We ran DFT (r2SCAN) on a nearest-neighbor N_{O}–P_{Si} pair in zirconium silicate [I4₁/amd] (charge -2, Cs symmetry, local vibrational mode: the 3rd highest of 3, in a phonon gap) (remark: its lab check passed, but had no case like this) and found that its harmonic wavenumber is 757 cm-1, its harmonic wavenumber (¹⁵N in place of ¹⁴N at the defect's N) is 750 cm-1 and its harmonic wavenumber (¹⁸O in place of ¹⁶O at an O 2.56 Å from the defect's N) is 740 cm-1. When P_{Te} in zinc-blende cadmium telluride [F4̄3m] (charge -1, Td symmetry, local vibrational mode: the only one, 3-fold degenerate) is calculated with PBEsol at r2SCAN's lattice, the harmonic wavenumber (64-site cell, one k-point) is 293 cm-1. When the band of the bend of CH bonded to two C, Pt and Ru (the 8th highest in wavenumber of 8 such; 2 modes per cell) at the reacting site after the step Pt(MeCp)Me3 → C9H15Pt* + H* (Pt(MeCp)Me3 dissociates at a C-H bond of the ring's methyl) on clean Ru(0001) surface (supercell cross-section 1.0 nm²) is calculated with r2SCAN+rVV10 (remark: such values missed their lab check in r2SCAN+rVV10; the product may have lower forms), the harmonic wavenumber (intensity-weighted mean) is 713 cm-1 and the harmonic wavenumber with D in place of H is 510 cm-1. When the band of the O-H stretch of hydrogen-bonded OH bonded to Ga and In (one mode per cell) at the reacting site before the step O-H* + HfCl4 → O-HfCl3* + HCl on amorphous InGaZnO₄ with 6.9 OH/nm² (supercell cross-section 1.2 nm²) is calculated with DFT (PBEsol) (remark: such values missed their lab check in r2SCAN+rVV10; one small patch, and a learned potential made the glass), the harmonic wavenumber is 3112 cm-1.